[HSE06 on r²SCAN geometries] amorphous-phase InGaZnO4, Zn atom (bonded to 5 O; 3.69 Å from the defect) at interstitial H (charge -1; as H on metal; nearest metals In at 1.9 Å, Ga at 2.0 Å, Zn at 2.6 Å, Ga at 3.1 Å and Zn at 3.4 Å) (remark: such values missed their lab check; a learned potential made the glass; usually not the lowest form at this charge; the sign means little, as η is near 1): QCC C_Q for Zn-67 = 18.5 MHz
[r²SCAN] Ga-Zn-O in the amorphous phase (Ga:Zn at. ratio 1:5), Zn atom (bonded to 4 O; 2.60 Å from the defect) at interstitial H (charge -1; as H on metal; nearest metals Zn at 1.6 Å, Zn at 1.8 Å, Zn at 2.6 Å, Ga at 2.9 Å and Zn at 3.2 Å) (remark: such values missed their lab check; a learned potential made the glass; usually not the lowest form at this charge): QCC C_Q for Zn-67 = 23.7 MHz, electric-field-gradient (EFG) asymmetry η = 0.56
[r²SCAN] amorphous In-Ga-Zn oxide (In:Ga:Zn = 5:1:6), Zn atom (bonded to 4 O at 1.89 to 2.12 Å), defect-free, quenched sample 4 (remark: such values missed their lab check; a learned potential made the glass): QCC C_Q for Zn-67 = -29.3 MHz, electric-field-gradient (EFG) asymmetry η = 0.62
[LAK on r²SCAN geometries] In-Zn-O in the amorphous phase (In:Zn at. ratio 1:3), Zn atom (with a share of the trapped electrons; neighbours O at 1.95, 2.04 and 2.11 Å; nearest metal Zn at 2.48 Å; 1.89 Å from the defect) at an O vacancy holding one H (charge -1; as H on metal; the missing O was bonded to 1 In and 3 Zn; nearest metals Zn at 1.9 Å, Zn at 2.0 Å, Zn at 2.1 Å, In at 2.1 Å and Zn at 3.0 Å) (remark: such values missed their lab check; a learned potential made the glass; it may ionize in a larger cell; metals trap two of the electrons, and in HSE06 such forms are almost never as stable as charge +1): QCC C_Q for Zn-67 = 15.2 MHz, electric-field-gradient (EFG) asymmetry η = 0.75
[r²SCAN] In-Zn-O in the amorphous phase (In:Zn at. ratio 1:5), Zn atom (bonded to 5 O; 2.51 Å from the defect) at interstitial H (charge +1; as a hydroxyl; nearest metals Zn at 2.4 Å, Zn at 2.5 Å, Zn at 2.6 Å, Zn at 2.6 Å and Zn at 2.7 Å) (remark: such values missed their lab check; a learned potential made the glass; includes a lasting rearrangement of the glass): QCC C_Q for Zn-67 = 18.2 MHz, electric-field-gradient (EFG) asymmetry η = 0.33
[r²SCAN] amorphous In-Ga-Zn oxide (In:Ga:Zn = 3:1:1), Zn atom (bonded to 5 O at 1.90 to 2.40 Å), defect-free, quenched sample 4 (remark: such values missed their lab check; a learned potential made the glass): QCC C_Q for Zn-67 = 19.0 MHz, electric-field-gradient (EFG) asymmetry η = 0.45
[LAK on r²SCAN geometries] amorphous 4:2:3 indium-gallium-zinc oxide, Zn atom (bonded to 4 O; 3.32 Å from the defect) at an O vacancy (charge +2; the missing O was bonded to 1 In, 1 Ga and 1 Zn; nearest metals Zn at 2.2 Å, In at 2.2 Å, Ga at 2.3 Å, Zn at 3.3 Å and In at 3.4 Å) (remark: such values missed their lab check; a learned potential made the glass; the sign means little, as η is near 1): QCC C_Q for Zn-67 = 21.0 MHz
[LAK on r²SCAN geometries] Ga-Zn-O in the amorphous phase (Ga:Zn at. ratio 1:1), Zn atom (bonded to 4 O at 1.93 to 2.06 Å), defect-free, melt-quenched sample 1 (remark: such values missed their lab check; a learned potential made the glass): QCC C_Q for Zn-67 = -15.6 MHz